{"formula": "Cu2HgIn2S5(010) slab", "sg": "Cm", "case": "3.9 Å thick layer", "xc": "DFT-PBEsol", "E_surf [J/m²]": 0.38}
{"formula": "Pd2GeO6", "case": "neutral O vacancy (V_{O}) (next to 1 Ge and 2 Pd) in a sheet, 27-atom host supercell", "xc": "hybrid DFT (HSE06)", "remark": "doubtful", "electron affinity χ [eV]": 6.44}
{"formula": "Nb3CrAl2C2", "sg": "P3m1", "case": "substitutional In on the Al site (In_{Al}) (15-fold site), sublattice concentration 1/8", "xc": "PET-OMAD-S (machine-learned potential)", "ΔE_sub [eV]": 0.51}
{"formula": "Ga4AsP2Bi", "sg": "P-42m", "xc": "PET-OMat-S+D3(BJ) (machine-learned potential)", "transverse wave speed cT in a polycrystalline solid [km s⁻¹]": 2.602, "Debye temperature ΘD from the average sound velocity [K]": 299.9}
{"formula": "AgCuSb(100) slab", "sg": "P4/nmm", "case": "12.5 Å thick layer", "xc": "WC", "work function φ [eV]": 4.67}
{"formula": "Sc3Rh7P4", "sg": "C2/m", "case": "neutral Sc vacancy (V_{Sc}) (14-fold site), supercell size: 28 atoms, reference: pure elements", "xc": "PET-MAD-S 1.6 (machine-learned potential)", "energy of formation [eV]": 3.93}
{"formula": "Cd2SnBr6", "sg": "C2/m", "case": "nanosheet, 1L", "xc": "HSE06+D3", "computed minimum direct band gap [eV]": 3.790}
{"formula": "HfZr2S3Se3", "sg": "R3", "case": "nanosheet, layer count 3", "xc": "rVV10", "harmonic mean of the directional hole effective masses [m₀]": 0.224}
{"formula": "Pd8SbP2(100) slab", "sg": "C2/m", "case": "10.6 Å thick layer", "xc": "hybrid DFT (HSE06)", "remark": "doubtful: it includes the strain energy of another functional's geometry", "E_surf [J/m²]": 1.11}
{"formula": "CsTaAsPO8", "sg": "Cm", "xc": "DFT-PBEsol", "remark": "doubtful: the cell and its end members may not have kept one structure", "mixing energy relative to CsTaP2O8 and CsTaAs2O8 in the C2/m structure [meV per atom]": 4.856}
{"formula": "Hf4Pd", "sg": "I4/mmm", "case": "(110) surface, 6.8 Å film", "xc": "MACE-MPA-0 (machine-learned potential)", "E_surf [J/m²]": 1.67}
{"formula": "K2NbRuO6", "sg": "Fm-3m", "case": "neutral O vacancy (V_{O}), 30-atom host supercell", "xc": "DFT (r2SCAN)", "average outward movement of the atoms coordinating the defect site [Å]": 0.124, "max. displacement of host atoms [Å]": 0.168}
{"formula": "Cs2NiPo2(100) slab", "sg": "Immm", "case": "7.9 Å thick layer", "xc": "GAM", "computed band-gap energy [eV]": 0.00}
{"formula": "hafnium tungstate", "sg": "P-3m1", "xc": "HISS", "computed minimum direct band gap [eV]": 6.142}
{"formula": "B27 titanium monosilicide(110) slab", "case": "7.9 Å thick layer", "xc": "vdW-DF-cx", "remark": "doubtful: it includes the strain energy of another functional's geometry", "E_surf [J/m²]": 2.23}
{"formula": "FeCoPt2", "sg": "Pmmm", "xc": "DFT-PBEsol", "ΔEf [eV/atom]": -0.14}